{"formula": "(2×2)-O/Ru(0001) (0.25 ML, hcp hollow)", "case": "surface Ru atom (bonded to 9 Ru, and to O of the adsorbate; 1.1 Å below the adsorbate-free surface's top heavy atom) beside intact adsorbed MoOCl4, coverage 0.99 per nm²", "xc": "r2SCAN+rVV10", "remark": "at best metastable, as a reacted form is lower", "shortest Ru–Ru bond length [angstrom]": 2.62, "longest Ru–Ru bond length [angstrom]": 2.73, "distance from surface Ru to the bonded O atom of the adsorbate [angstrom]": 2.13}